Simulation summary

Cu$_2$ZnSn$_{0.625}$Ge$_{0.375}$S$_4$ in I-4, no. 82, random solid solution by hybrid DFT (HSE06) -> calculated bandgap energy 1.49 eV
LaTi$_{0.75}$Co$_{0.25}$O$_3$ in Pnma, no. 62, random solid solution by hybrid DFT (HSE06) -> calculated bandgap energy 1.44 eV